With DFT (r2SCAN), we obtain for the (001) surface of TaMnP [Pnma] (ending in Mn over P) a tensile surface stress averaged over directions of 2.0 N/m. Calculations on a H interstitial (H_i) in In3(PO4)2 [#220] with hybrid DFT (HSE06) yield a transition level above valence band (+1/-1) of 3.48 eV and a transition level below conduction band (+1/-1) of 1.01 eV. With r2SCAN with HSE06 band edges, we obtain for a La vacancy defect (VLa) in LaSb5O12 [#166] (in the growth that favours it most) (remark: further charges may be stable) a formation energy with Fermi level at valence band top (charge 0) of 8.07 eV, a formation energy with Fermi level at valence band top (charge -1) of 9.29 eV and a formation energy with Fermi level at valence band top (charge -3) of 10.00 eV. With r2SCAN with HSE06 band edges, we obtain for a Cl substitutional on O (ClO) in Ta2O5 [#8] (site 2a at 0.59 0 0.37) (remark: further charges may be stable) a transition level above valence band (+1/0) of 4.03 eV and a transition level below conduction band (+1/0) of 0.61 eV. With hybrid DFT (HSE06), we obtain for an Al substitutional on Zn (AlZn) in Cd2ZnSe2S [#36] a transition level above valence band (+1/0) of 2.00 eV and a transition level below conduction band (+1/0) of 0.02 eV. Calculations on Eu(NO3)(OH)2 [#4] with r2SCAN+rVV10 yield a layer electron affinity of 7.55 eV, a layer thickness between outermost nuclei of 8.90 Å, a layer spacing in the crystal of 7.56 Å and a shortest contact between layers of 1.84 Å. With r2SCAN with HSE06 band edges, we obtain for a Na-on-Sb antisite (NaSb) in NaBa4Sb3O12 [#229] a unpaired electrons (charge +1) of 3, a unpaired electrons (charge 0) of 0.00, a unpaired electrons (charge -1) of 1, a unpaired electrons (charge -2) of 2, a unpaired electrons (charge -3) of 1 and a unpaired electrons (charge -4) of 0.00. Calculations on Sr2GeO4 [#33] with DFT (r2SCAN) yield a volume of 15 Å³ per atom. With DFT (r2SCAN), we obtain for Ti2Bi(101) surface [#139] (top layer Ti, then Ti and Ti) a work function of 3.7 eV. With r2SCAN+U, we obtain for Y3CoO6(100) surface [#36] (top layer a half-occupied layer of O, then Y, a half-occupied layer of O and YCoO2) an outer atoms move out from slab middle (O) of -0.89 Å. With r2SCAN+U, we obtain for trirutile Fe2TeO6(001) surface (top layer FeO2, then TeO2) an empty surface states below conduction bottom of 0.43 eV and a tensile surface stress averaged over directions of 1.7 N/m. Calculations on C on Ge's site next to interstitial F in diamond-cubic Ge [Fd-3m] with hybrid DFT (HSE06) yield a metastable transition level above valence band (+1/0) of 0.73 eV and a metastable transition level below conduction band (+1/0) of 0.02 eV. With DFT (r2SCAN), we obtain for a substitutional Al atom neighboring a substitutional Al atom (AlC–AlC) in cubic diamond (C) a transition level above valence band (+1/0) of 0.22 eV, a transition level above valence band (0/-1) of 3.35 eV and a transition level above valence band (-1/-2) of 4.03 eV. Calculations on the (211) surface of Zr3Zn [Pm-3n] (ending in Zr over ZrZn) with DFT (r2SCAN) yield a surface energy of 1.7 J/m². With r2SCAN+rVV10, we obtain for WTe2 [#160] an exfoliation energy of 21.9 meV/Å², an exfoliation energy of 79 meV/atom, a layer ionisation energy of 4.89 eV and a layer electron affinity of 3.72 eV. Calculations on Cs3Au2Br11(010) surface [#14] (top layer Br, then Cs, from the bulk band edges) with hybrid DFT (HSE06) yield an electron affinity of 4.6 eV. With r2SCAN+U+rVV10, we obtain for ZnCr2F12 [#2] an exfoliation energy of 16.9 meV/Å², an exfoliation energy of 25 meV/atom, a layer ionisation energy of 9.37 eV and a layer electron affinity of 8.43 eV. Calculations on a N vacancy defect (Va_N) in Sr2VN3 [#15] (site 8f at 0.22 0.34 0.37, in the growth that favours it most) with r2SCAN with HSE06 band edges (remark: further charges may be stable) yield a formation energy with Fermi level in mid gap of -0.04 eV. With DFT (r2SCAN), we obtain for LaBO3(101) surface [#62] (top layer 2 O, then La, from the bulk band edges) an ionization potential of 5.9 eV. With r2SCAN+U, we obtain for CaFe3O5 [#63] a net magnetic moment of 0.0 μB per atom. With r2SCAN+rVV10 with HSE06 band edges, we obtain for Al on Zn's site in Cd2ZnTe3 [Cc] (in the growth that favours it most) a formation energy with Fermi level in mid gap of -0.07 eV. With hybrid DFT (HSE06), we obtain for a Ga vacancy defect neighboring a F interstitial (Vac_Ga–F_i) in hexagonal GaN (remark: v_Ga–F_i can rearrange into a lower defect; shallow levels aren't counted) a highest stable charge of 1 e. Calculations on MgAgAs-type ScAuSn(100) surface (top layer a half-occupied layer of Au, then ScSn, from the bulk band edges) with DFT (r2SCAN) yield an ionization potential of 4.1 eV. With DFT (r2SCAN), we obtain for a self-trapped electron in half-Heusler TaCoSn [F-43m] (remark: no self-trapped carrier was found) a trapping energy of 0.00 eV.